We ran PET-OMAD-S (machine-learned potential) on In4Se3 (tetraindium triselenide) (Pnnm) (ε_biax = +2.4% in the (001) plane) and found that its E_strain is 4.627 meV/atom and its average in-plane stress (σ_xx + σ_yy)/2 (tensile > 0) is 1.124 GPa. When Sn3Cu12Sb (Pmm2) (ε_biax = -1.5% in the (001) plane) is calculated with PET-OMat-S (machine-learned potential), the E_strain is 2.306 meV/atom and the average in-plane stress (σ_xx + σ_yy)/2 (tensile > 0) is -1.707 GPa. We ran DFT (LDA) on Si2N2O (Cmc21) (-2% biaxial strain in the (001) plane) and found that its E_strain is 9.057 meV/atom and its average in-plane stress (σ_xx + σ_yy)/2 (tensile > 0) is -5.886 GPa. When LuYO3 (P63/mmc) (uniaxial strain ∥ [0001]: -1.2%) is calculated with DFT (PBEsol), the E_strain is 1.243 meV/atom and the uniaxial normal stress (compression negative) is -2.100 GPa.